Simulation summary

Ca3Zn2Sn in Cmmm / r2SCAN / unscreened intraband plasma energy: 5.38 eV / smallest principal value of unscreened ħω_p: 5.14 eV / lowest volume plasmon energy Ep: 11.66 eV / plasmonic FOM (−Re ε/Im ε) at 633 nm: 0.55 / solar absorptance at zero transmittance: 34 % / T_vis of a 10 nm film: 37 %